DFT results

We ran r²SCAN+SOC on zirconium(IV) chloride in P2/c and found that its valence-band spin-splitting energy is 0.00 meV, its k-linear spin-splitting coefficient of the valence band is 0.00 eV Å, its spin-splitting energy ΔE (CB) is 0.00 meV and its spin-splitting coefficient α$_{CB}$ is 0.00 eV Å.

When CuAg$_{2}$BrCl$_{2}$ in Cmc2$_{1}$ is calculated with r²SCAN+SOC, the valence-band spin-splitting energy is 8 meV, the k-linear spin-splitting coefficient of the valence band is 0.17 eV Å, the spin-splitting energy ΔE (CB) is 0.00 meV and the spin-splitting coefficient α$_{CB}$ is 0.14 eV Å.

We ran r²SCAN+SOC on CuFrF$_{4}$ in P4/mbm and found that its valence-band spin-splitting energy is 0.00 meV, its k-linear spin-splitting coefficient of the valence band is 0.00 eV Å, its spin-splitting energy ΔE (CB) is 0.00 meV and its spin-splitting coefficient α$_{CB}$ is 0.00 eV Å.

We ran r²SCAN+SOC on WNbKO$_{6}$ in Ima2 and found that its valence-band spin-splitting energy is 3 meV and its spin-splitting energy ΔE (CB) is 180 meV.

When RbLiSnO2 in C2/m is calculated with r²SCAN+SOC, the valence-band spin-splitting energy is 0.00 meV, the k-linear spin-splitting coefficient of the valence band is 0.00 eV Å, the spin-splitting energy ΔE (CB) is 0.00 meV and the spin-splitting coefficient α$_{CB}$ is 0.00 eV Å.

When C11H11N9O3 in P-1 is calculated with r²SCAN+SOC, the valence-band spin-splitting energy is 0.00 meV, the k-linear spin-splitting coefficient of the valence band is 0.00 eV Å, the spin-splitting energy ΔE (CB) is 0.00 meV and the spin-splitting coefficient α$_{CB}$ is 0.00 eV Å.

When PbCsPSe$_{4}$ in Pnma is calculated with r²SCAN+SOC, the valence-band spin-splitting energy is 0.00 meV, the k-linear spin-splitting coefficient of the valence band is 0.00 eV Å, the spin-splitting energy ΔE (CB) is 0.00 meV and the spin-splitting coefficient α$_{CB}$ is 0.00 eV Å.

We ran r²SCAN+SOC on RbAgZrTe3 in P21/m and found that its valence-band spin-splitting energy is 0.00 meV, its k-linear spin-splitting coefficient of the valence band is 0.00 eV Å, its spin-splitting energy ΔE (CB) is 0.00 meV and its spin-splitting coefficient α$_{CB}$ is 0.00 eV Å.

We ran r²SCAN+SOC on CeCl₃F in #12 and found that its valence-band spin-splitting energy is 0.00 meV, its k-linear spin-splitting coefficient of the valence band is 0.00 eV Å, its spin-splitting energy ΔE (CB) is 0.00 meV and its spin-splitting coefficient α$_{CB}$ is 0.00 eV Å.

When Al$_{3}$Na$_{4}$Ge$_{3}$O$_{12}$Br in P-43n is calculated with r²SCAN+SOC, the valence-band spin-splitting energy is 0.00 meV and the spin-splitting energy ΔE (CB) is 0.00 meV.

When Cu2Al2Se3S in C2 is calculated with r²SCAN+SOC, the valence-band spin-splitting energy is 3 meV, the k-linear spin-splitting coefficient of the valence band is 0.12 eV Å, the spin-splitting energy ΔE (CB) is 0.00 meV and the spin-splitting coefficient α$_{CB}$ is 0.06 eV Å.

When GaPOSe3 in P1 is calculated with r²SCAN+SOC, the valence-band spin-splitting energy is 68 meV and the spin-splitting energy ΔE (CB) is 57 meV.

When CaYbCN$_{2}$Cl$_{2}$ in Cm is calculated with r²SCAN+SOC, the valence-band spin-splitting energy is 11 meV and the spin-splitting energy ΔE (CB) is 2 meV.

We ran r²SCAN+SOC on SrCeBr6 in C2/c and found that its valence-band spin-splitting energy is 0.00 meV, its k-linear spin-splitting coefficient of the valence band is 0.00 eV Å, its spin-splitting energy ΔE (CB) is 0.00 meV and its spin-splitting coefficient α$_{CB}$ is 0.00 eV Å.

When C$_{4}$H$_{4}$N$_{6}$ in Fdd2 is calculated with r²SCAN+SOC, the valence-band spin-splitting energy is 0.00 meV and the spin-splitting energy ΔE (CB) is 0.00 meV.

When K3TlCe2Se6 in C2/m is calculated with r²SCAN+SOC, the valence-band spin-splitting energy is 0.00 meV, the k-linear spin-splitting coefficient of the valence band is 0.00 eV Å, the spin-splitting energy ΔE (CB) is 0.00 meV and the spin-splitting coefficient α$_{CB}$ is 0.00 eV Å.